PBEsol predicts that the (110) surface plane of cubic PtNiAl2 (Fm-3m, #225) (10.5 Å film) has a surface energy of 1.49 J/m2. N12 predicts that the (101) surface of Fe4CoGa (P4/mmm) (10.8 Å film) (remark: doubtful: it includes the strain energy of another functional's geometry) has a surface energy of 2.43 J/m2. LDA gives the (001) surface of YNi4Sn6 (I-42m) (13.9 Å film) (remark: doubtful: it includes the strain energy of another functional's geometry) a surface energy of 0.96 J/m2. PBEsol gives the (100) surface of KLi2SbSe4 (I-42m) (7.0 Å film) a surface energy of 0.24 J/m2.